Simulation summary

Task: estimate the DD-RSH-CAM result for Ir_{Zn} in ordered inverse spinel SnZn2O4 [P4_122, no. 91] (on the 4a site with 6 O neighbours at a mean 2.13 Å).
Answer: dNN(Ir–O) at q = +3 1.90 Å, Ir dopant offset from the lattice site at q = +3 0.09 Å, dNN(Ir–O) at q = +2 1.98 Å, Ir dopant offset from the lattice site at q = +2 0.10 Å, dNN(Ir–O) at q = +1 2.05 Å and Ir dopant offset from the lattice site at q = +1 0.12 Å